DFT results

DFT-PBEsol gives Mg2Hg2S3Se (P3m1) (on the lattice of Mg2Cd2S3Se) (remark: without LO-TO splitting) a top optical phonon of 354 cm-1.
MACE-MPA-0 (machine-learned potential) gives Ba3O2S (No. 164) (remark: without LO-TO splitting) a top optical phonon of 342 cm-1.